DFT results

| compound | symmetry | system | functional | remark | result |
|---|---|---|---|---|---|
| As2SeS2 | P21/c | S on Se's site, in the growth that favours it most | r2SCAN+rVV10 with HSE06 band edges | - | ΔEf(q = +2) with the Fermi energy at the VBM 0.39 eV; ΔEf(q = 0) with the Fermi energy at the VBM 0.04 eV |
| Ca3InP3 (calcium indium phosphide) | Pnma | (1 0 1) face, Ca-terminated, with Ca, P and P beneath | DFT-r2SCAN | - | vertical relaxation of surface calcium (negative towards the centre of the slab) -0.43 Å |
| SrV3O8 (strontium vanadium oxide) | C2/m | (0 0 1) face, terminated by half a plane of Sr, with O beneath | r2SCAN+U | - | γ_surf 0.69 J m⁻² |
| Y10IrAl3 intermetallic | P63/mmc | (0001) face, terminated by half a plane of Y, with 3 Y beneath | DFT-r2SCAN | - | vertical relaxation of surface yttrium (negative towards the centre of the slab) -0.21 Å |
| Bi0.25Gd0.75VO4 | I41/amd | random solid solution | DFT-r2SCAN | - | E_f -2.97 eV/atom |
| Cs2Ac2ZrSe6 (cesium actinium zirconium selenide) | C2/m | zirconium-on-actinium antisite defect (Zr_Ac) | r2SCAN+rVV10 with HSE06 band edges | further charges may be stable | ZPL for capture of a valence-band hole (initial charge state 0) 2.20 eV; Franck–Condon relaxation energy on hole trapping by the 0 charge state 0.32 eV; ⟨ħω⟩ (h⁺ capture, initial q = 0) 22 meV; lower bound on the Huang–Rhys factor S for hole capture in charge state 0 14.6; ΔEb (classical, nonradiative hole capture, q = 0) 2.75 eV; Eem (radiative h⁺ capture, initial charge 0) 1.88 eV |
| Bi2Nb3S6 (bismuth niobium sulfide) | P63/mcm | (10-10) face, NbS2-terminated, with BiNbS2 beneath | DFT-r2SCAN | - | work function φ 4.39 eV |
| Tl2Te3 (thallium telluride) | C2/c | (1 0 0) face, Te-terminated, with Tl beneath, from the bulk band edges | DFT-HSE06 | - | electron affinity 4.12 eV |
| Y2MgVO6 | P21/c | (111) surface, ending in 3 O over O, from the bulk band edges | r2SCAN+U | - | ionization potential (IP) 5.35 eV |
| ZnTe | F-43m | Cl on Te's site next to a vacancy of Zn | DFT-r2SCAN | - | E_bind (positive = bound) for Cl_Te⁺ + v_Zn²⁻ → (Cl_Te–v_Zn)⁻ 1.15 eV |
| Ba3Mn2PtO9 (barium manganese platinum oxide) | R-3m | (10-14) face, terminated by half a plane of Mn2O2, with 2 O beneath, from the bulk band edges | DFT-HSE06 | - | ionization potential (IP) 6.58 eV |
| AlSiO3(OH) phase Egg(1 0 -2) | - | O-terminated, with O and SiH beneath | DFT-r2SCAN | - | ESS − EV (filled surface states) 0.25 eV; energy separation of unfilled surface states below the conduction-band bottom 0.71 eV; isotropic part of the surface stress tensor (positive for tension) -1.4 N/m |
| Sc3PtAl3Ge2 | P-62m | (10-10) surface, ending in Sc over Ge | DFT-r2SCAN | - | isotropic part of the surface stress tensor (positive for tension) 1.5 N/m |
| CdIn2SnAs4 (cadmium indium tin arsenide) | I-42m | (0 0 1) face, terminated by 2 As, with 2 In beneath | r2SCAN+rVV10 | - | work function φ 5.04 eV |
| InGaZnO4 (indium gallium zinc oxide) | P2/m | aluminum–tin defect pair (Al_Zn–Sn_In), an ordered alloy | DFT-HSE06 | - | E_bind (positive = bound) for Al_Zn⁺ + Sn_In⁺ → (Al_Zn–Sn_In)²⁺ -0.32 eV |
| InV2O6 (indium vanadium oxide) | P-1 | (1 1 0) face, terminated by 2 O, with 2 O and V2O beneath | r2SCAN+U | - | γ_surf 0.70 J m⁻² |
| LaBi3Se6 (lanthanum bismuth selenide) | P21/m | selenium self-interstitial (Se_i), in the growth that favours it most | r2SCAN+rVV10 with HSE06 band edges | further charges may be stable | formation energy with the Fermi level at midgap 1.53 eV |
| Y3Ag2Al7 intermetallic | R-3m | (0001) face, terminated by 3 Al, with Y beneath | DFT-r2SCAN | - | work function φ 4.41 eV |
| LaNiZn intermetallic | P-62m | (10-10) face, Ni-terminated, with La beneath and, on the other side, Zn-terminated, with LaNiZn beneath | DFT-r2SCAN | - | averaged surface energy E_surf 1.09 J m⁻²; tensile surface stress averaged over both faces and all in-plane directions 0.4 N/m |
| two-layer pseudowollastonite (CaSiO3) | - | substitutional chlorine impurity at the oxygen site (Cl_O), site 8f at 0.23 0.4 0.39, in the growth that favours it most | r2SCAN with HSE06 band edges | - | formation energy with the Fermi level at midgap 1.53 eV |
| SnB2O3F2 | P31m | substitutional indium impurity at the tin site (In_Sn), in the growth that favours it most | r2SCAN+rVV10 with HSE06 band edges | - | formation energy with the Fermi level at midgap 0.37 eV |
| BaCuSi2P3 | P21/m | substitutional sulfur impurity at the phosphorus site (S_P), site 4f at 0.38 0.55 0.25, in the growth that favours it most | r2SCAN with HSE06 band edges | further charges may be stable | ΔEf(q = +1) with the Fermi energy at the VBM 0.92 eV; ΔEf(q = -1) with the Fermi energy at the VBM 2.88 eV |
| CuAlSe0.5S1.5 | I-42d | random solid solution | DFT-r2SCAN | - | mean nearest-neighbour Cu–S distance 2.31 Å; mean nearest-neighbour Cu–Se distance 2.43 Å; mean nearest-neighbour Al–S distance 2.27 Å; mean nearest-neighbour Al–Se distance 2.38 Å |
| Tm2Pt intermetallic | Pnma | (0 1 0) face, Tm2Pt-terminated, with Tm2Pt beneath | DFT-r2SCAN | - | work function φ 3.26 eV |